Crystal, Symmetry, Case, Theory, Remark, Result
Si (silicon), "Fd-3m, No. 227", "positive (interstitial-type) Frank partial with an Cu interstitial, Burgers vector 1/3⟨111⟩, line along ⟨110⟩, fault plane (111), core structure: 5/7 ring, with every atom fourfold, one defect per 15.4 Å of line", r2SCAN meta-GGA, -, "distance from Cu to its nearest atom (in the bulk, charge +1) 2.42 Å; Löwdin charge of Cu (in the bulk, charge +1) 0.88 e"
interstitially incorporated Cu in H-containing amorphous SiBCN (8% H), -, "in the +2 charge state, mean over the most stable site of each cell", r2SCAN meta-GGA, this method missed its lab check; the glass is a bond-switching model; the guest binds to a flaw of the glass in some cells; an electronic state is unsure, distance from Cu to its nearest atom 1.94 Å
Cu_i in amorphous Ge2As3Se5, -, "in the 0 charge state, mean over the most stable site of each cell", r2SCAN meta-GGA, this method missed its lab check; a learned potential made the glass; the guest binds to a flaw of the glass in some cells; charge or spin leaves the guest in some cells, distance from Cu to its nearest atom 2.34 Å
Ge (germanium), "Fd-3m, No. 227", "Cu on an interstitial site at the Shockley partial with a 30° angle between Burgers vector and dislocation line, Burgers vector 1/6⟨112⟩, line along ⟨110⟩, glide plane (111), core structure: glide set, with its core atoms paired along the line, one defect per 16.1 Å of line", r2SCAN meta-GGA, -, "distance from Cu to its nearest atom (at the core, charge -1) 2.31 Å; Löwdin charge of Cu (at the core, charge -1) 0.73 e; distance of its best site from the core's centre (charge -1) 1.0 Å; excess Voronoi volume of its best site in the clean core (charge -1) 1.6 %"
GaAs, F-43m, "interstitial Cu at the Ga core of the 90° Shockley partial, Burgers vector 1/6⟨112⟩, line along ⟨110⟩, glide plane (111), core structure: glide set, with the double-period reconstruction, one defect per 16.0 Å of line", r2SCAN meta-GGA, -, "distance from Cu to its nearest atom (in the bulk, charge +1) 2.49 Å; Löwdin charge of Cu (in the bulk, charge +1) 0.84 e"
Cu_i in amorphous TiSi2O6, -, "in the +2 charge state, mean over the most stable site of each cell", r2SCAN meta-GGA, this method missed its lab check; a learned potential made the glass, distance from Cu to its nearest atom 1.81 Å
normal-density amorphous SiO2 prepared by bond switching with a single Cu interstitial, -, "in the 0 charge state, mean over the most stable site of each cell", r2SCAN meta-GGA, this method missed its lab check; the glass is a bond-switching model, distance from Cu to its nearest atom 2.22 Å
Cu_i in amorphous Ta2O5, -, "in the +2 charge state, mean over the most stable site of each cell", r2SCAN meta-GGA, this method missed its lab check; a learned potential made the glass, distance from Cu to its nearest atom 1.88 Å
Al, Fm-3m, "Cu on Al's site at the 1/2⟨110⟩ 60° dislocation, Burgers vector 1/2⟨110⟩, line along ⟨110⟩, glide plane (111), one defect per 8.5 Å of line", DFT (PBEsol), -, distance from Cu to its nearest atom (in the bulk) 2.79 Å; Löwdin charge of Cu (in the bulk) 0.82 e
an extra Cu atom in amorphous SiOₓ with x = 1.5, -, "charge -1, mean over cells' lowest sites", r2SCAN meta-GGA, this method missed its lab check; the glass is a bond-switching model, distance from Cu to its nearest atom 2.21 Å
Cu_i in amorphous ZrSiO4, -, "in the +2 charge state, mean over the most stable site of each cell", r2SCAN meta-GGA, this method missed its lab check; a learned potential made the glass, distance from Cu to its nearest atom 1.84 Å
W, Im-3m, "Cu on W's site at the 1/2⟨111⟩ edge dislocation, Burgers vector 1/2⟨111⟩, line along ⟨112⟩, glide plane (110), one defect per 7.7 Å of line", DFT (PBEsol), -, distance from Cu to its nearest atom (in the bulk) 2.73 Å; Löwdin charge of Cu (in the bulk) 0.65 e
Cu_i in amorphous CaMgSi2O6, -, "in the 0 charge state, mean over the most stable site of each cell", r2SCAN meta-GGA, this method missed its lab check; a learned potential made the glass, distance from Cu to its nearest atom 1.96 Å
Cu_i in amorphous Al2SiO5, -, "in the -1 charge state, mean over the most stable site of each cell", r2SCAN meta-GGA, this method missed its lab check; a learned potential made the glass, distance from Cu to its nearest atom 1.99 Å
"Cu interstitial in hydrogenated amorphous silicon (a-Si:H, 10 at.% H)", -, "in the 0 charge state, mean over the most stable site of each cell", r2SCAN meta-GGA, this method missed its lab check; a learned potential made the glass; charge or spin leaves the guest in some cells, distance from Cu to its nearest atom 2.31 Å
an extra Cu atom in amorphous La2Si2O7, -, "charge +2, mean over cells' lowest sites", r2SCAN meta-GGA, this method missed its lab check; a learned potential made the glass, distance from Cu to its nearest atom 1.87 Å
an extra Cu atom in amorphous Si2N2O, -, "charge +1, mean over cells' lowest sites", r2SCAN meta-GGA, this method missed its lab check; a learned potential made the glass; the guest binds to a flaw of the glass in some cells, distance from Cu to its nearest atom 1.88 Å
Cu_i in amorphous In2O3, -, "in the +1 charge state, mean over the most stable site of each cell", r2SCAN meta-GGA, this method missed its lab check; a learned potential made the glass; charge or spin leaves the guest in some cells, distance from Cu to its nearest atom 1.81 Å
SiC (silicon carbide), "P6_3mc, No. 186", "Cu_Si at a 30° Si-core Shockley partial on the (0001) basal plane, 4H polytype, Burgers vector 1/3⟨1-100⟩, line along ⟨11-20⟩, glide plane (0001), core structure: glide set, with its core atoms paired along the line, one defect per 12.3 Å of line", r2SCAN meta-GGA, -, "distance from Cu to its nearest atom (in the bulk, charge -1) 1.99 Å; Löwdin charge of Cu (in the bulk, charge -1) 1.12 e; Hirshfeld moment of Cu (in the bulk, charge -1) 0.62 μB"
one Cu interstitial in carbon-doped oxide (SiCOH) with one in four bridges being CH2, -, "in the +1 charge state, mean over the most stable site of each cell", r2SCAN meta-GGA, this method missed its lab check; the glass is a bond-switching model, distance from Cu to its nearest atom 1.90 Å
an extra Cu atom in hydrogenated amorphous silicon carbonitride (SiCN:H) with 39% H, -, "charge +1, mean over cells' lowest sites", r2SCAN meta-GGA, this method missed its lab check; the glass is a bond-switching model, distance from Cu to its nearest atom 1.67 Å
Cu_i in amorphous HfSiO4, -, "in the +2 charge state, mean over the most stable site of each cell", r2SCAN meta-GGA, this method missed its lab check; a learned potential made the glass, distance from Cu to its nearest atom 1.88 Å
extra Cu in BPSG doped at 3 B and 2 P per 14 Si, -, "in the +1 charge state, mean over the most stable site of each cell", r2SCAN meta-GGA, this method missed its lab check; the glass is a bond-switching model, distance from Cu to its nearest atom 1.85 Å
Cu_i in amorphous Al3O3N, -, "in the +1 charge state, mean over the most stable site of each cell", r2SCAN meta-GGA, this method missed its lab check; a learned potential made the glass, distance from Cu to its nearest atom 1.87 Å